Simulation summary

* orthorhombic AgAu₅Cu₁₀ [Immm]: GAM volume 15 Å³ per atom
* Pd5Cd [P4/mmm]: PBEsol volume 15 Å³ per atom
* orthorhombic V₅W₃ [Cmmm]: MACE-MPA-0 (machine-learned potential) volume 15 Å³ per atom
* rhombohedral ordered NiSi₀.₁₂₅Ge₀.₈₇₅ [R3]: PET-OMat-S (machine-learned potential) volume 13 Å³ per atom